Within r2SCANh, ScGa15Al16As32 (space group I-42m) is found to have a net spin moment of 0.00 μB/atom. Within r²SCAN, Co3Be5 (space group Cmmm) is found to have a net spin moment of 0.00 μB/atom. CaCo2AsN (space group Cmcm) was studied in r2SCAN+rVV10, where its net spin moment equals 0.00 μB/atom. Within HSE, KSrP (space group Pnma) is found to have a net spin moment of 0.00 μB/atom. Dy2TlN (space group P63/mmc) was studied in r²SCAN (remark: 4f moments left out), where its net spin moment equals 0.00 μB/atom. Ba8CaSn7O16 (space group P1) was studied in r2SCANh, where its net spin moment equals 0.00 μB/atom. Within r2SCAN+U, infinite-layer CaCuO2 is found to have a net spin moment of 0.00 μB/atom. Cu3(AsO4)2 (space group P-1) was studied in r²SCAN, where its net spin moment equals 0.00 μB/atom. Y3AgS (space group Pnma) was studied in r²SCAN, where its net spin moment equals 0.00 μB/atom. Within r²SCAN, Sr3Lu4O9 (space group R3) is found to have a net spin moment of 0.00 μB/atom. Within r²SCAN, PbNd4Te3 (space group I4/mmm) (remark: 4f moments left out) is found to have a net spin moment of 0.00 μB/atom. In4C3 (space group I-43d) was studied in r2SCAN+rVV10, where its net spin moment equals 0.00 μB/atom. Within r²SCAN, Cu2ZnSiTe3S (space group Cm) is found to have a net spin moment of 0.00 μB/atom. Co23Rh24AuAs24 (space group Pm) was studied in r²SCAN (remark: the magnetic order is undecided), where its net spin moment equals 0.25 μB/atom. Within r2SCAN+rVV10, BaMgGe (space group P4/nmm) is found to have a net spin moment of 0.00 μB/atom. rock-salt LuTe was studied in GGA-PBEsol, where its net spin moment equals 0.00 μB/atom. Within r2SCAN+rVV10, CuC3N7H2 (space group P21/c) is found to have a net spin moment of 0.00 μB/atom. CaY2BeO5 (space group Pnma) was studied in r²SCAN, where its net spin moment equals 0.00 μB/atom. Within r2SCAN+rVV10, Zr6N (space group P-31m) is found to have a net spin moment of 0.00 μB/atom. Within r2SCAN+rVV10, Na2AgGdBr6 (space group P21/c) (remark: the magnetic order is undecided) is found to have a net spin moment of 0.70 μB/atom. Within r²SCAN, Ti3Nb3Sn2 (space group R32) (remark: the magnetic order is undecided) is found to have a net spin moment of 0.22 μB/atom. Within r²SCAN, AlTaO4 (space group Pbcn) is found to have a net spin moment of 0.00 μB/atom. Within r²SCAN, Tl4GeS4 (space group Cc) is found to have a net spin moment of 0.00 μB/atom. Within r2SCAN+rVV10, BaO3 (space group Aea2) is found to have a net spin moment of 0.00 μB/atom.